formula; symmetry; method; result
Co8Ga; I4/mmm; r2SCAN; "mass density 8.99 g cm⁻³; decomposition energy ΔEd (compound minus competing phases) 23 meV atom⁻¹; E_coh per atom 4.54 eV/atom; density of states at the Fermi energy 0.59 per eV per atom"
ClLaO5ScSrY; Pcca; r2SCAN+rVV10; "mass density 5.06 g cm⁻³; decomposition energy ΔEd (compound minus competing phases) 69 meV atom⁻¹; E_coh per atom 6.65 eV/atom"